DFT results

Formula  System  Theory  Remark  Result
one Ru atom on free-standing pristine monolayer 1H-MoS2, at 6% biaxial tension  at the global minimum of the potential energy surface  r2SCAN+rVV10  -  perpendicular distance from the mid-plane of the sheet 0.00 Å; Bader effective charge of Ru, positive for electron loss 0.32 e; Hirshfeld spin moment of Ru 0.00 Bohr magnetons; N↑ − N↓ 0 Bohr magnetons; closest Ru–S distance 2.31 Å; closest Ru–Mo distance 2.36 Å
isolated neutral Al–Si atom pair  lowest electronic state found, positive when Si carries the partial positive charge  scalar-relativistic r2SCAN  -  net electric dipole at a pair distance of 0.4 Å 0.13 D; net electric dipole at a pair distance of 0.45 Å 0.15 D; net electric dipole at a pair distance of 0.5 Å -1.54 D; net electric dipole at a pair distance of 0.6 Å -0.55 D; net electric dipole at a pair distance of 0.7 Å -0.64 D; net electric dipole at a pair distance of 0.8 Å -0.73 D
clean (100) surface of TiN  inhibitor layer of 1,2,4-triazole (bound by triazole → C2H2N3* + ½ H2), supercell area of 1.78 nm²  rev-vdW-DF2//r2SCAN+rVV10  r2SCAN+rVV10 missed its lab check on layers' densities and losses  incremental reaction energy per molecule from 3.9 to 4.5 molecules per nm² -1.73 eV; incremental reaction energy per molecule from 4.5 to 5 molecules per nm² -1.26 eV; incremental reaction energy per molecule from 5 to 5.6 molecules per nm² -1.11 eV; incremental reaction energy per molecule from 5.6 to 6.2 molecules per nm² 1.27 eV
the reaction Mo((CH3)3CN)2(N(CH3)2)2* → Mo((CH3)3CN)2(N(CH3)2)* + N(CH3)2* on Mo/N-terminated β-Mo2N(001)  -  RPBE//rev-vdW-DF2  this method puts whole depositions too far uphill; the program warned about an electronic state  reaction energy for separately adsorbed reactants and products -0.64 eV